Simulation summary

Calculations on the initial uptake of HfCl4 after the inhibitor pivalic acid (100 Pa; a layer with a one-molecule gap in each cell wherever it stays) on clean Cu(111) vs. a-Si3N4 bearing 4.3 NH2/nm² and 4.3 NH/nm² (10 Pa precursor partial pressure) with transition-state theory on rev-vdW-DF2//r2SCAN+rVV10 (no better than guessing on published processes) (remark: this method missed its lab check on sticking probabilities; first steps on ideal surfaces, not a film's selectivity; one patch of a glass that a learned potential made; the limits are for a further step that takes 1 s or no time; the slab has a lower form; this approach missed its lab check on selectivity; uptake on Cu(111) is rough; uptake on Si3N4 is rough) yield a lower bound on the orders of magnitude by which uptake is faster on Cu(111) than on Si3N4 at 350 °C of 8.7 and an upper limit of log10(R_Cu(111)/R_Si3N4) for uptake at 350 °C of 11.8.